Computed values

tetragonal-phase (P4mm) BaTiO₃(001) with SrO-terminated SrRuO₃(001) top and bottom contacts shorted together, 17 cation-containing layers counted from one interface to the other in the polarization direction, TiO₂ facing the electrodes, film at -0.6% equibiaxial strain, cubic SrRuO₃ perovskite strained into registry with it, atomically abrupt, monodomain by r²SCAN+rVV10 (remark: not checked against measurements) → out-of-plane polar cation-anion offset in cation plane 13 0.11 Å, out-of-plane polar cation-anion offset in cation plane 14 0.09 Å, out-of-plane polar cation-anion offset in cation plane 15 0.10 Å, out-of-plane polar cation-anion offset in cation plane 16 0.09 Å, out-of-plane polar cation-anion offset in cation plane 17 0.07 Å